When the reaction Ti(CH3)Cl3* + Si* → Ti(CH3)Cl2* + SiCl* on Si-terminated C54-TiSi2(111) precovered with 8.8 Si per nm² (in-plane cell area 1.36 nm²) is calculated with rev-vdW-DF2 (remark: the barrier may be too low, as DFT didn't follow the whole path; DFT didn't follow the whole path), the Ti-Cl separation at the saddle point for the dissociating bond is 2.35 Å, the transition-state Cl–Si distance for the bond being formed is 2.59 Å, the abs(ν_imag) at the TS, rigid slab is 54 cm⁻¹, the net QTAIM charge on the adsorbate in the transition state is 0.00 e and the zero-point energy correction to the forward activation energy is -0.01 eV.